DFT results

SrPdIn [Pnma] by DFT-r2SCAN -> product λ⟨ω²⟩ of EPC constant and mean square phonon frequency in r2SCAN, with any SOC correction 38 meV², logarithmic average phonon frequency ω_log in r2SCAN, including any spin-orbit correction 9.6 meV
HfBi4 [#124] by r2SCAN+rVV10 -> magnetic moment 0.00 μB/atom
NbRu6Al5 [#71] by DFT-r2SCAN -> minimum over directions of the phonon-limited resistivity ρ at 300 K (r2SCAN, with SOC correction if any) 16.56 μΩ-cm
Cu4Se5S [Pmmn], (100) surface by DFT-r2SCAN -> workfunction 5.38 eV